[RPBE//rev-vdW-DF2] H-transfer step from adsorbed Ru(CH2CHCH2)2 to the Ru(0001) surface, Ru(CH2CHCH2)2* → Ru(CH2CHCH2)(CH2CCH2)* + H* (remark: the barrier may be far too high, as the path may not begin at the reactant's lowest pose): Ea from the adsorbed reactant = 0.46 eV
[r2SCAN+rVV10//rev-vdW-DF2] dissociation of adsorbed Si2H6 into 2 adsorbed SiH3 on Mo(110) at a Cl precoverage of 5.3 nm⁻², 1.12 nm² cell (remark: the same calculation in rev-vdW-DF2 missed its lab check on clean surfaces' barriers; an adsorbate has partly split; it may split as it lands; the layer rearranges into a higher form than its reference, and a lower one may exist): Ea from the adsorbed reactant = 0.53 eV
[RPBE//rev-vdW-DF2] Al(C2H5)2F(a) → Al(C2H5)2(a) + F(a) on the Al-terminated (110) face of Al3Ta: Ea from the adsorbed reactant = 0.62 eV, ETS − E(gas-phase reactant) = -0.05 eV
[optB88-vdW//rev-vdW-DF2] reaction Zr(Cp)* → Zr* + (Cp)* on Si-terminated ZrSi2(021) (axes c < a < b) (remark: the same calculation in rev-vdW-DF2 missed its lab check; the saddle has no imaginary mode on a rigid slab; the surface itself rearranges; DFT didn't follow the whole path): Ea from the adsorbed reactant = 3.05 eV
[optB88-vdW//rev-vdW-DF2] the reaction CH2OH* → CHOH* + H* on Co/Si-terminated CoSi2(110) (remark: the same calculation in rev-vdW-DF2 missed its lab check): Ea from the adsorbed reactant = 0.85 eV
[rev-vdW-DF2] CH3C(C)O(a) → CH3CC(a) + O(a) on the Al-terminated (100) face of RuAl (remark: this method missed its lab check): Ea from the adsorbed reactant = 1.47 eV
[r2SCAN+rVV10//rev-vdW-DF2] reaction SiCl3N(CH3)2* → N(CH3)2* + SiCl3* on Si/Ti-terminated C54-TiSi2(131) (axes a < b < c) (remark: the same calculation in rev-vdW-DF2 missed its lab check; only an estimate, as no saddle converged; further bonds break past the saddle): Ea from the adsorbed reactant = 1.09 eV, ETS − E(gas-phase reactant) = -0.18 eV
[rev-vdW-DF2] dissociation of adsorbed CNH into adsorbed CN and H on the Al/Ni-terminated NiAl(110) surface (remark: this method missed its lab check): Ea from the adsorbed reactant = 0.93 eV
[rev-vdW-DF2] H-transfer step from adsorbed SiH2Cl to the W(110) surface, SiH2Cl* → SiHCl* + H* (remark: this method missed its lab check): Ea from the adsorbed reactant = 0.03 eV
[rev-vdW-DF2] CH3N(CH3)CHC(CH3)O* → CH3N(CH)CH3* + CH3CO* over Ni-terminated δ-Ni2Si (100) (b < a < c) (remark: this method missed its lab check): Ea from the adsorbed reactant = 1.29 eV
[optB88-vdW//rev-vdW-DF2] dissociation of adsorbed SiHI into adsorbed SiI and H on the Ni/Si-terminated NiSi(111) surface (remark: the same calculation in rev-vdW-DF2 missed its lab check; the saddle has no imaginary mode on a rigid slab): Ea from the adsorbed reactant = 0.57 eV
[r2SCAN+rVV10//rev-vdW-DF2] dissociation step *Al(CH3)3Cl → *Al(CH3)2Cl + *CH3 on the (110) facet of RhAl terminated by both Al and Rh (remark: the same calculation in rev-vdW-DF2 missed its lab check; a pose with a barely broken bond is lower): Ea from the adsorbed reactant = 0.19 eV
[r2SCAN+rVV10//rev-vdW-DF2] the reaction MoNI3* → MoI3* + N* on Mo/N-terminated β-Mo2N(001) (remark: the same calculation in rev-vdW-DF2 missed its lab check; the program warned about an electronic state; the barrier may be far too high, as the path may not begin at the reactant's lowest pose; only an estimate, as no saddle converged): Ea from the adsorbed reactant = 1.09 eV
[rev-vdW-DF2] CH3CH(CH3)NCCH3* → CH3C(CH3)NCCH3* + H* on the Al-terminated θ-CuAl2(001) surface (remark: this method missed its lab check): Ea from the adsorbed reactant = 0.83 eV
[RPBE//rev-vdW-DF2] the reaction Al(acac)(CH3)* → Al(acac)* + CH3* on Rh(211), acac: acetylacetonate: Ea from the adsorbed reactant = 0.08 eV
[r2SCAN+rVV10//rev-vdW-DF2] fragmentation of the adsorbed aluminum amidinate Al(Me-amd)(C2H5) into Al(Me-amd)* + C2H5* on Al3Sc(111) terminated by a layer of aluminum and scandium atoms, Me-amd: N,N'-dimethylacetamidinate (remark: the same calculation in rev-vdW-DF2 missed its lab check): Ea from the adsorbed reactant = 1.05 eV
[r2SCAN+rVV10//rev-vdW-DF2] H-transfer step from adsorbed CH3CH(CH3)NC(CH3)N to the Cu(111) surface, CH3CH(CH3)NC(CH3)N* → CH3C(CH3)NC(CH3)N* + H* (remark: the same calculation in rev-vdW-DF2 missed its lab check): Ea from the adsorbed reactant = 1.02 eV
[r2SCAN+rVV10//rev-vdW-DF2] reaction Ru(chd)(CO)* → Ru(CO)* + chd* on Ru/Si-terminated CsCl-type RuSi(110), chd: 1,3-cyclohexadiene (remark: the same calculation in rev-vdW-DF2 missed its lab check; the path may rise further; only an estimate, as no saddle converged): Ea from the adsorbed reactant = 1.74 eV
[rev-vdW-DF2] reaction (MeCp)* → cyclo[C(CH2)CHCHCHCH]* + H* on Si-terminated PtSi(011) (axes b < a < c) (remark: this method missed its lab check; the barrier may be too low, as DFT didn't follow the whole path): Ea from the adsorbed reactant = 0.90 eV
[optB88-vdW//rev-vdW-DF2] elementary step NH2NH* → NHNH* + H* on the N-terminated (10-11) surface of ε-phase TaN (remark: the same calculation in rev-vdW-DF2 missed its lab check): Ea from the adsorbed reactant = 0.56 eV
[optB88-vdW//rev-vdW-DF2] H-transfer step from adsorbed CH2CCH to the Ir(211) surface, CH2CCH* → CH2CC* + H* (remark: the same calculation in rev-vdW-DF2 missed its lab check): Ea from the adsorbed reactant = 0.53 eV
[r2SCAN+rVV10//rev-vdW-DF2] the reaction Ti(CH3CH(CH2)CH3)I3* → Ti(CH3C(CH2)CH3)I3* + H* on Al-terminated γ-TiAl(110) (remark: the same calculation in rev-vdW-DF2 missed its lab check; the slab's lower magnetic state isn't used; further bonds break past the saddle): Ea from the adsorbed reactant = 1.16 eV
[RPBE//rev-vdW-DF2] the reaction Al(acac)Cl* → Al(acac)* + Cl* on Al/Co-terminated CoAl(110), acac: acetylacetonate (remark: the program warned about an electronic state; the top lies below the separated reactants or products): Ea from the adsorbed reactant = -0.51 eV
[r2SCAN+rVV10//rev-vdW-DF2] Cl-transfer step from adsorbed AlHCl2 to the Co(0001) surface, AlHCl2* → AlHCl* + Cl* (remark: the same calculation in rev-vdW-DF2 missed its lab check; a bond is so stretched that an adsorbate may be little more than its pieces; the path may not begin at the reactant's pose; the top lies below the separated reactants or products): Ea from the adsorbed reactant = -0.05 eV